First-principles data

the gas-phase reaction MoOCl4 + Si(OCH3)(OSiH3)3 → MoO(CH3O)Cl3 + SiCl(OSiH3)3, second reactant: a molecular model of a methoxy group; surface modeled: silica | PBE0-D3(BJ)//ωB97X-D3(BJ) (remark: not checked against measurements) | ΔHr(T = 298 K): -20.5 kJ mol⁻¹
gas-phase abstraction Ru(chd)(CO)3 + H → Ru(cyclo[CH2CHCHCHCHCH])(CO)3 + H2, chd: 1,3-cyclohexadiene | ωB97M-V//ωB97X-D3(BJ) | Eckart tunnelling factor κ at 100 °C for the highest TS: 2.7 | Eckart tunnelling factor κ at 200 °C for the highest TS: 1.9 | Eckart tunnelling factor κ at 300 °C for the highest TS: 1.5 | Eckart tunnelling factor κ at 400 °C for the highest TS: 1.4
bare Cu(111) surface, reaction SiH3(NiPr2) → SiH2(NiPr2)* + H* (SiH3(NiPr2) = (diisopropylamino)silane) at a full inhibitor layer of butanethiol (bound by BuSH → C4H9S* + ½ H2; 6.1 per nm²), less one molecule per cell,, 1.48 nm² cell, gas at 10 Pa | transition-state theory on optB88-vdW//r2SCAN+rVV10 (remark: not checked against measurements; assumes that the H is carried off; with estimated vibrations) | base-10 logarithm of the per-site net rate in s⁻¹ at 150 °C, assuming no competing reactions: -22.8 | base-10 logarithm of the per-site net rate in s⁻¹ at 250 °C, assuming no competing reactions: -18.7 | base-10 logarithm of the per-site net rate in s⁻¹ at 350 °C, assuming no competing reactions: -15.9
isolated Nb⁰–Ba⁰ atom pair, lowest electronic state found, classical scattering by the repulsive part of the potential, by centre-of-mass energy | scalar-relativistic MP2 (remark: not checked against measurements; less sure, as one determinant describes the pair poorly) | transport cross-section σtr at E = 100 eV: 5.64 Å² | transport cross-section σtr at E = 300 eV: 3.59 Å² | transport cross-section σtr at E = 1000 eV: 1.95 Å² | transport cross-section σtr at E = 3000 eV: 1.05 Å²
C₂H₄ on the (111) surface of iridium precovered with 3.9 CO species per nm², 1.03 nm² cell | RPBE//rev-vdW-DF2 (remark: the same calculation in rev-vdW-DF2 missed its lab check on clean surfaces) | adsorption energy (negative values indicate binding): -0.19 eV | ΔE_ads relative to the clean surface (positive = weaker adsorption): 0.41 eV
reaction RhCl(PF₃)₂* + H* → Rh(PF₃)₂* + HCl* on the Rh(211) surface | harmonic transition-state theory on optB88-vdW//rev-vdW-DF2 (remark: the same calculation in rev-vdW-DF2 missed its lab check on barriers; a bond is so stretched that an adsorbate may be little more than its pieces; freeing the products takes more than this barrier; the barrier may be far too high, as the path may not begin at the reactant's lowest pose; probably too high; only an estimate, as no saddle converged; a reactant or product has no intact minimum) | log10(kf/s⁻¹) at 200 °C, per site at unit coverages: 1.9 | log10(kf/s⁻¹) at 300 °C, per site at unit coverages: 4.2 | log10(kf/s⁻¹) at 400 °C, per site at unit coverages: 5.8
Ta(NMe2)5 adsorbed on bare Si(100), with buckled dimers (p(2×2)), coverage 0.85 per nm², reacted: split into TaC6H18N3 (on Si) and 2 × C2H6N (on Si), 2 Ta-N bonds opened | rev-vdW-DF2//r2SCAN+rVV10 (remark: the same calculation in r2SCAN+rVV10 missed its lab check; other products may be lower) | reactive chemisorption energy, gas-phase reference (negative = exothermic): -3.34 eV
amorphous InGaZnO4, O atom (bonded to 3 Ga; 3.19 Å from the defect) at an O vacancy (charge 0; the missing O was bonded to 2 In and 1 Zn; nearest metals Zn at 1.7 Å, In at 1.8 Å, In at 2.2 Å, Zn at 2.7 Å and Zn at 3.1 Å) | r²SCAN (remark: such values missed their lab check; a learned potential made the glass) | ¹⁷O quadrupole coupling C_Q (eQV_zz/h): 3.81 MHz | ηQ: 0.16
sphalerite-type Al₀.₈₃Sc₀.₁₇N with Ga occupying 33.3% of the cation sublattice, stress-free, one quasi-random Al24Ga16Sc8N48 cell | r2SCAN+rVV10 (remark: not checked against measurements) | ΔE vs. wurtzite (B4): 57.1 meV per formula unit
Ruddlesden-Popper phase Sr₄Ti₃O₁₀, stress-free, space group Cmce, the ideal Ruddlesden-Popper cell's axes a ≤ b | DFT-LDA (remark: this method missed its lab check) | cell parameter a: 3.849 Å | b-axis lattice constant: 3.849 Å | c lattice parameter: 27.771 Å | V per formula unit: 205.72 Å3
the aqueous cleavage of the Si-F bond of Si(OH)3-F by H3PO4, 3 further explicit waters, etchant at 1 mol/L, an alternative to the lowest path found, associative path | ωB97M-V/C-PCM//B3LYP-D4 (remark: this method missed its lab check) | Gibbs free energy barrier at 25 °C (largest rise from the reactants or any preceding minimum): 82.9 kJ mol⁻¹
TiAl₃ in I4/mmm, tetragonal, 0.2 at.% excess Ti, D022 structure | PBEsol + transition-state theory with r2SCAN vibrations (remark: the same calculation in r2SCAN missed its lab check on diffusion in compounds) | local Arrhenius slope −kB ∂ln D/∂(1/T) at 300 °C for net-transport, non-tracer D of Ti within the basal plane: 3.06 eV | base-10 logarithm of the in-plane (basal) diffusion coefficient of Ti for net transport rather than tracer motion, in cm²/s, at 100 °C: -44.5 | base-10 logarithm of the in-plane (basal) diffusion coefficient of Ti for net transport rather than tracer motion, in cm²/s, at 300 °C: -30.1 | base-10 logarithm of the in-plane (basal) diffusion coefficient of Ti for net transport rather than tracer motion, in cm²/s, at 400 °C: -26.1